Calculated properties

When the reaction dmbd* + O* → CH3C(CH)C(CH2)CH3* + OH* on Ru(10-11) (dmbd: 2,3-dimethylbutadiene) is calculated with rev-vdW-DF2 (remark: this method missed its lab check), the activation barrier from the separately adsorbed reactants is 1.20 eV. We ran LAK + Boltzmann transport with a constant relaxation time on SrIn3 (P63/mmc) (r2SCAN structure) (remark: the same calculation in r2SCAN missed its lab check on Hall coefficients for a constant mean free path) and found that its ordinary weak-field Hall coefficient at 295 K (negative if electron-like) (field along a) is 0.255 ×10⁻¹⁰ m³/C, its ordinary weak-field Hall coefficient at 295 K (negative if electron-like) (field along c) is 6.07 ×10⁻¹⁰ m³/C and its ordinary weak-field Hall coefficient at 295 K (negative if electron-like) (averaged over directions) is 2.19 ×10⁻¹⁰ m³/C. We ran LAK on r2SCAN geometries on an O atom (bonded to 4 Ga at 1.89 to 2.29 Å) in amorphous oxide of In and Ga in the atomic ratio 1:2 (quenched, defect-free, sample ID 1) (remark: such values missed their lab check; a learned potential made the glass) and found that its quadrupole coupling C_Q of ¹⁷O is 2.77 MHz. We ran ωB97X-D3(BJ) on the ligand-exchange pathway from TiBr4 + SiH2Cl2 to TiHBr3 + SiHBrCl2 in the gas phase and found that its Ti-H distance (new bond in the first product) is 1.65 Å, its Ti-H Mayer bond order (new bond in the first product) is 0.97, its Hirshfeld charge on the Ti in the first product is 0.34 e, its Si-Br distance (new bond in the second product) is 2.19 Å, its Si-Br Mayer bond order (new bond in the second product) is 1.21 and its Hirshfeld charge on the Si in the second product is 0.33 e. We ran ωB97M-V//ωB97X-D3(BJ) on the gas-phase dissociation ZrF2(NMe2)2 → ZrF(NMe2)2 + F (remark: not checked against measurements) and found that its bond dissociation energy at 0 K is 6.74 eV. When the gas-phase reaction Mo(OEt)6 → Mo(OH)(OEt)5 + C2H4 is calculated with ωB97M-V//PBE0-D3(BJ) (remark: not checked against measurements), the reaction enthalpy at 298 K is 75.1 kJ/mol, the Gibbs energy of reaction at 298 K and 1 bar is 21 kJ/mol, the Gibbs energy of reaction at 500 K and 1 bar is -16 kJ/mol and the Gibbs energy of reaction at 700 K and 1 bar is -54 kJ/mol. We ran LAK on r2SCAN geometries on an In atom (bonded to 5 O; 3.08 Å from the defect) (the higher in coupling of 2 such) at an O vacancy holding one H (charge -1; as H on metal; the missing O was bonded to 1 In, 2 Ga and 1 Zn; nearest metals Ga at 1.3 Å, In at 1.7 Å, Zn at 2.7 Å, Ga at 3.1 Å and Zn at 3.3 Å) in a-InGaZnO (In:Ga:Zn = 2:1:3) (remark: such values missed their lab check, which had only other elements; a learned potential made the glass; metals trap two of the electrons, and in HSE06 such forms are almost never as stable as charge +1) and found that its quadrupole coupling C_Q of ¹¹⁵In is 182 MHz. When gaseous BrF4 (name: bromine tetrafluoride) is calculated with binary-encounter-Bethe (BEB) theory on Hartree-Fock orbitals with an ωB97M-V threshold (remark: not checked against measurements), the total electron-impact ionization cross section at 15 eV is 0.0664 Å², the total electron-impact ionization cross section at 20 eV is 0.526 Å², the total electron-impact ionization cross section at 30 eV is 2.51 Å², the total electron-impact ionization cross section at 50 eV is 4.95 Å², the total electron-impact ionization cross section at 70 eV is 6.08 Å² and the total electron-impact ionization cross section at 100 eV is 6.66 Å². We ran r2SCAN+rVV10 on one HF molecule in organosilicate glass (SiCOH) with one methyl group to each Si (modelled as Si22C22O33H66) (at one cell's lowest site, centred 2 Å from the nearest atom of the undisturbed glass, closest contact H to O 1.60 Å, at rest) (remark: the glass is a bond-switching model) and found that its Bader charge of the molecule is -0.05 e, its bond length in the molecule is 0.964 Å, its largest displacement of an atom of the glass is 0.45 Å and its strain energy of the glass is 0.08 eV. When CuCl + NH3 → CuH(NH2)Cl (gas phase, oxidative addition) is calculated with transition-state theory with Eckart tunneling on PBE0-D3(BJ)//ωB97X-D3(BJ) (remark: the same calculation in ωB97M-V missed its lab check on rates; needs a change of spin, so may be far slower; may be far slower at low pressure; the pair may be trapped as a complex; a path in another spin may be far faster), the log10 of the rate constant in cm³ molecule⁻¹ s⁻¹ (100 °C, triplet path, high-pressure limit) is -45.2, the log10 of the rate constant in cm³ molecule⁻¹ s⁻¹ (200 °C, triplet path, high-pressure limit) is -38.3, the log10 of the rate constant in cm³ molecule⁻¹ s⁻¹ (300 °C, triplet path, high-pressure limit) is -33.7 and the log10 of the rate constant in cm³ molecule⁻¹ s⁻¹ (400 °C, triplet path, high-pressure limit) is -30.4. When SiH4 adsorption complex on hydroxylated α-Al2O3(0001) (5.1 terminal OH/nm², 5.1 bridging OH/nm²) (molecular adsorption, coverage 0.73 nm⁻²) is calculated with r2SCAN+rVV10, the net Bader charge on the adsorbate is 0.01 e and the vacuum level shift on adsorption is 0.05 eV. We ran ωB97M(2)//PBE0-D3(BJ) on the gas-phase reaction AlFI2 → AlI2 + F (remark: not checked against measurements) and found that its reaction enthalpy at 298 K is 622.1 kJ/mol. We ran rev-vdW-DF2 on the band of the wag of BH2 bonded to two Ge (one mode per cell) at the reacting site after the step B2H6(g) → BH3* + BH3(g) (at the two atoms of one dimer (bare Ge and bare Ge)) on otherwise H-covered Si(001)-2×1, with its top layer of Ge (slab model with a cell area of 2.4 nm²) (remark: the product may have lower forms) and found that its harmonic wavenumber is 709 cm-1. When polar orthorhombic (Pca21) ZrO2 with Ga on 6.25% of the cation sites and compensating vacancies on 1.56% of the O sites ((111) film at +1% biaxial strain, one quasi-random Zr30Ga2O63 cell) is calculated with r2SCAN+rVV10, the volume per cation site is 34.04 Å³, the mean polar displacement of the anions from their fluorite sites is 0.233 Å and the mean in-plane stress (positive if tensile) is 2.5 GPa. We ran optB88-vdW//rev-vdW-DF2 on Rh(211) with adsorbed CHCHCH (remark: the same calculation in rev-vdW-DF2 missed its lab check) and found that its formation energy (against CH4(g) and H2(g)) is 2.44 eV. When InGaZnO4:Si (R3m) at a doping concentration of 4.9×10²⁰ cm⁻³ (4% of In replaced) (ordered uncharged dopants in a crystal with separate gallium and zinc layers, r2SCAN-optimized lattice of the undoped material, spin-orbit effects ignored) is calculated with LAK on r2SCAN geometries (remark: not checked against measurements), the dopant scattering potential for electrons (rms matrix element times cell volume, between states 0.50 Å⁻¹ apart and 0.80 eV from the band edge) is 29 eV Å³.